Simulation summary

SnGeSSe in No. 11, ultrathin sheet, 1 layer; DFT-LDA; ionisation energy: 5.04 eV